We ran PBE hop and exchange barriers with kinetic Monte Carlo on the Au overlayer formed on +2%-strained Pd(100) at T = 280 K and F = 0.001 ML s⁻¹ and found that its atoms swapped into the seed is 0.0 %. When the −2%-strained Al(100) surface at 385 K under an incident Al flux of 100 ML/s is calculated with PBE hop and exchange barriers with kinetic Monte Carlo, the atoms swapped into the seed is 0.0 %. We ran PBE hop and exchange barriers with kinetic Monte Carlo on Ag on Ag(100), at 255 K and 0.5 ML/s and found that its atoms swapped into the seed is 0.0 %. We ran PBE hop and exchange barriers with kinetic Monte Carlo on the +2%-strained Cu(100) surface at 355 K under an incident Cu flux of 0.1 ML/s and found that its atoms swapped into the seed is 0.0 %.